Relaxed structures from a DFT study of the reaction O-Cu(hfac)* + H2O → O-Cu(OH)* + Hhfac (co-reactant's ligand exchange; following O-H* + Cu(hfac)2 → O-Cu(hfac)* + Hhfac; the grafted Cu is bonded to one O of the surface) on α-cristobalite SiO2(101) with 4.9 single silanols per nm²

They can include metastable forms and reference structures, such as a clean host or a free molecule. Learned potentials proposed many of the starting structures, and made any amorphous part.

A slab (CuH16O65Si32, net moment 1 μB), relaxed in r2SCAN+rVV10 with the first 40 atoms held:
114
Lattice="12.8567 0 0 -2.0524 12.6918 0 0 0 27.5" pbc="T T F"
H 7.08 2.814 6
H 3.353 5.987 6
H -0.375 9.16 6
H 8.755 12.333 6
H 1.73 0.184 6.474
H 10.859 3.357 6.474
H 7.132 6.53 6.474
H 3.405 9.703 6.474
O 5.86 1.102 7.332
O 2.133 4.275 7.332
O 11.262 7.448 7.332
O 7.535 10.621 7.332
Si 6.589 2.542 7.355
Si 2.862 5.715 7.355
Si -0.866 8.888 7.355
Si 8.264 12.061 7.355
Si 2.254 0.294 7.843
O 9.266 0.518 7.774
Si 11.383 3.467 7.843
O 5.539 3.691 7.774
Si 7.656 6.64 7.843
O 1.812 6.864 7.774
Si 3.929 9.813 7.843
O 10.942 10.037 7.774
O 0 2.816 7.898
O 9.129 5.989 7.898
O 5.402 9.162 7.898
O 1.675 12.335 7.898
Si 5.232 0.017 8.345
O 2.383 1.84 8.29
Si 1.505 3.19 8.345
O 11.512 5.013 8.29
Si 10.634 6.363 8.345
O 7.785 8.186 8.29
Si 6.907 9.536 8.345
O 4.058 11.358 8.29
O 7.806 2.577 8.414
O 4.078 5.75 8.414
O 0.351 8.923 8.414
O 9.48 12.096 8.414
Si 9.107 1.721 8.848
O 10.408 2.676 8.864
Si 5.375 4.889 8.852
O 6.678 5.845 8.864
Si 1.652 8.065 8.855
O 2.952 9.024 8.863
Si 10.78 11.238 8.852
O -0.774 12.193 8.863
O 5.273 0.665 9.819
O 1.537 3.841 9.82
O 10.63 7.003 9.827
O 6.904 10.165 9.832
O 8.933 1.139 10.347
O 5.164 4.281 10.333
O 1.478 7.502 10.36
O 10.584 10.674 10.352
Si 4.573 0.416 11.242
O 0.074 2.199 11.234
O 1.751 11.689 11.208
Si 0.869 3.611 11.264
O 9.169 5.4 11.301
Si 9.977 6.803 11.29
O 5.471 8.53 11.328
Si 6.274 9.929 11.295
O 3.556 1.619 11.57
O -0.135 4.826 11.6
O 8.992 8.036 11.632
O 5.256 11.154 11.635
Si 9.436 1.398 11.864
Si 5.661 4.49 11.861
Si 1.954 7.71 11.896
Si 11.082 10.896 11.877
O 10.89 0.766 12.139
O 7.13 3.856 12.068
O -0.308 10.262 12.097
O 9.543 2.963 12.21
O 5.787 6.056 12.201
O 3.416 7.092 12.165
O -1.629 12.468 12.231
O 2.072 9.283 12.274
O 5.738 0.44 12.379
Si 12.44 1.146 12.369
O 2.028 3.609 12.395
Si 8.649 4.304 12.38
O 11.162 6.802 12.39
Si 4.977 7.432 12.433
O 7.444 10 12.401
Si 1.226 10.67 12.368
Si 3.34 2.727 12.737
Si 5.05 12.348 12.692
O 8.369 0.627 12.825
O 4.619 3.71 12.829
Si -0.377 5.941 12.755
O 0.889 6.947 12.845
Si 8.774 9.151 12.797
O 10.04 10.154 12.857
O -0.191 1.818 13.837
O 1.522 11.361 13.802
O 8.741 4.885 13.886
O 5.355 7.944 13.908
O 3.004 1.956 14.134
H 3.291 1.036 14.203
H 0.715 1.789 14.172
O -0.692 5.219 14.174
H 9.599 5.167 14.22
O 4.727 11.693 14.196
H -0.41 4.305 14.287
O 8.583 8.495 14.258
H 7.728 8.077 14.419
H 4.789 8.511 14.502
Cu 3.022 10.717 14.566
H 5.403 11.182 14.664
O 4.042 9.544 15.499
H 3.58 9.078 16.201

A slab (CuH16O65Si32, net moment 1 μB), relaxed in r2SCAN+rVV10 with the first 40 atoms held:
114
Lattice="12.8567 0 0 -2.0524 12.6918 0 0 0 27.5" pbc="T T F"
H 7.08 2.814 6
H 3.353 5.987 6
H -0.375 9.16 6
H 8.755 12.333 6
H 1.73 0.184 6.474
H 10.859 3.357 6.474
H 7.132 6.53 6.474
H 3.405 9.703 6.474
O 5.86 1.102 7.332
O 2.133 4.275 7.332
O 11.262 7.448 7.332
O 7.535 10.621 7.332
Si 6.589 2.542 7.355
Si 2.862 5.715 7.355
Si -0.866 8.888 7.355
Si 8.264 12.061 7.355
Si 2.254 0.294 7.843
O 9.266 0.518 7.774
Si 11.383 3.467 7.843
O 5.539 3.691 7.774
Si 7.656 6.64 7.843
O 1.812 6.864 7.774
Si 3.929 9.813 7.843
O 10.942 10.037 7.774
O 0 2.816 7.898
O 9.129 5.989 7.898
O 5.402 9.162 7.898
O 1.675 12.335 7.898
Si 5.232 0.017 8.345
O 2.383 1.84 8.29
Si 1.505 3.19 8.345
O 11.512 5.013 8.29
Si 10.634 6.363 8.345
O 7.785 8.186 8.29
Si 6.907 9.536 8.345
O 4.058 11.358 8.29
O 7.806 2.577 8.414
O 4.078 5.75 8.414
O 0.351 8.923 8.414
O 9.48 12.096 8.414
Si 9.104 1.719 8.849
Si 5.379 4.894 8.848
O 10.409 2.671 8.865
O 6.681 5.848 8.865
Si 1.648 8.064 8.86
O 2.954 9.016 8.864
Si 10.776 11.241 8.854
O -0.771 12.188 8.865
O 5.259 0.639 9.835
O 1.56 3.81 9.832
O 10.679 7.003 9.823
O 6.919 10.164 9.831
O 8.884 1.147 10.339
O 5.201 4.308 10.345
O 1.444 7.501 10.362
O 10.537 10.714 10.362
O 0.159 2.072 11.217
O 9.255 5.296 11.206
Si 4.655 0.32 11.293
Si 0.897 3.509 11.265
Si 10.029 6.718 11.267
O 5.508 8.489 11.276
Si 6.289 9.908 11.293
O 1.842 11.588 11.253
O -0.145 4.687 11.609
O 9.005 7.907 11.629
O 3.597 1.497 11.678
O 5.279 11.109 11.665
Si 9.432 1.326 11.851
Si 5.719 4.516 11.865
Si 1.932 7.65 11.903
Si 11.07 10.842 11.884
O 10.901 0.677 11.982
O -0.314 10.203 11.98
O 7.187 3.897 12.094
O 3.416 7.041 12.075
O 9.577 2.888 12.248
Si 8.737 4.262 12.348
O 5.805 6.07 12.269
O 5.814 0.382 12.41
Si 12.413 1.087 12.368
O 2.073 3.533 12.39
O 11.193 6.704 12.39
Si 4.948 7.439 12.383
O 2.018 9.192 12.369
O 7.476 9.912 12.389
Si 1.207 10.592 12.384
O -1.651 12.387 12.385
Si 3.42 2.713 12.71
O 8.415 0.565 12.84
O 4.678 3.7 12.812
Si -0.362 5.814 12.755
O 0.918 6.796 12.837
Si 8.779 9.038 12.768
O 10.058 10.028 12.848
Si 5.103 12.249 12.811
O 12.534 1.876 13.774
O 8.94 4.959 13.809
O 1.333 11.319 13.811
O 5.061 8.076 13.869
O 3.213 1.962 14.189
H -0.496 4.11 14.186
H 9.835 4.912 14.171
O -0.696 5.057 14.158
H 5.943 8.264 14.21
O 8.453 8.327 14.193
H 8.714 7.406 14.295
O 4.983 11.622 14.293
Cu 2.581 0.075 14.455
H 0.218 1.454 14.509
H 4.281 10.985 14.45
H 2.708 2.422 14.874
O 1.304 0.853 15.508
H 0.915 0.254 16.151
